r²SCAN on r²SCAN+rVV10 geometries predicts that a free-standing fluorite (Fm-3m) CeO2(111) slab with 5 cation layers (with 7 H2O taken up on each face per 51 Å² cell) (remark: not checked against measurements) has an energy relative to the bulk cubic (fluorite, Fm-3m) phase and free H2O at 0 K of -222.3 meV per cation.